{"formula": "a-HfO2 slab with 6.7 surface OH per nm²", "case": "reaction Mo(CO)6 → Mo(CO)5* + CO, 1.19 nm² slab cell, gas phase at 10 Pa", "xc": "transition-state theory on optB88-vdW//r²SCAN+rVV10", "remark": "r2SCAN+rVV10 missed its lab check on sticking probabilities; one patch of a glass that a learned potential made", "activation energy for reaction out of the adsorbed state from the Arrhenius equation at 250 °C [eV]": 1.08, "log10 of the first-order rate constant for reaction of the adsorbed species, in s⁻¹, at 250 °C": 2.4, "log10 of the reverse rate constant in s⁻¹ at 250 °C": 7.8, "log10 of the reactive sticking coefficient at 250 °C": -7.5}
{"formula": "self-trapped holes (a peroxide at charge +2) in amorphous Ga2O3", "case": "on atoms within a few Å of an O site at the top of the valence band, originally bonded to Ga at 1.84 Å, Ga at 1.90 Å, Fermi level at the conduction band minimum, against the perfect film", "xc": "HSE06", "remark": "a learned potential made the glass; not checked against measurements, and a related check on crystals missed; one site in one model; includes a lasting rearrangement of the glass", "formation energy at charge +2 [eV]": 4.76}
{"formula": "amorphous InGaZnO4 of low density (4.75 g/cm³)", "case": "Zn atom (neighbours O at 1.91, 1.92 and 2.08 Å; nearest metal Ga at 2.82 Å; 1.88 Å from the defect) at an O vacancy (charge +1; the missing O was bonded to 1 In, 1 Ga and 1 Zn; nearest metals In at 1.7 Å, Zn at 1.9 Å, Ga at 2.7 Å, Zn at 2.9 Å and Zn at 3.6 Å)", "xc": "r²SCAN", "remark": "a learned potential made the glass; this form is never the stable one in HSE06", "l = 0 component of the spin population in the atom's PAW augmentation sphere [electrons]": 0.049, "p-projected spin density integrated over the atomic PAW sphere [electrons]": 0.049, "d component of the site-projected spin magnetisation (PAW sphere) [electrons]": 0.007}
{"formula": "the reaction Ta(NH2)F* + H* → Ta(NH2)* + HF* on N-terminated ε-TaN(10-11)", "xc": "optB88-vdW//rev-vdW-DF2", "remark": "the same calculation in rev-vdW-DF2 missed its lab check; freeing the products takes more than this barrier; a much lower path may exist; a reactant or product has no intact minimum", "Ea relative to separately adsorbed reactants [eV]": 3.40}
{"formula": "Al", "sg": "Fm-3m", "case": "Mn-H pair (Mn on Al's site and interstitial H), 108-site supercell, 1.70 Å apart, sharing 4 host neighbours, H beside 5 Al", "xc": "r²SCAN", "change in relaxation volume upon pair formation [Å3]": -2.2, "maximum displacement d_max of the host atoms [Å]": 0.05, "Bader charge on Mn [e]": -0.25, "d_min(Mn-Al) [Å]": 2.77, "displacement of Mn from the ideal lattice site [Å]": 0.01, "Bader charge on H [e]": -1.10}
{"formula": "ZrO2:Mg (Pca2₁, 3.12% cation-site substitution, 1.56% of O sites vacant for charge balance)", "case": "single-domain (111) epitaxial film at -3% in-plane biaxial strain, single Zr31MgO63 SQS, 1 ∥ long axis, 3 ∥ polarization defined relative to the fluorite phase", "xc": "LDA", "remark": "not checked against measurements", "stress-form piezoelectric constant (e33) [C/m²]": -3.04, "stress-form piezoelectric constant (e31) [C/m²]": -0.67, "stress-form piezoelectric constant (e32) [C/m²]": -2.23, "stress-form piezoelectric constant (e15) [C/m²]": -0.08, "stress-form piezoelectric constant (e24) [C/m²]": 0.84}
{"formula": "H diffusion along the Σ3 (111)[1-10] symmetric tilt grain boundary in fcc Rh", "xc": "PBEsol", "remark": "the same calculation in r2SCAN missed its lab check", "energy difference between substitutional H and the most stable state of H there [eV]": 1.45, "energy of interstitial H above the most favourable H configuration there [eV]": 0.00}
{"formula": "Ir", "sg": "Fm-3m", "case": "W on Ir's site at the intrinsic stacking fault on (111)", "xc": "r²SCAN", "remark": "this method missed its lab check", "Δγ per 1% of sites (dilute random solution estimate) [mJ/m²]": -22.6}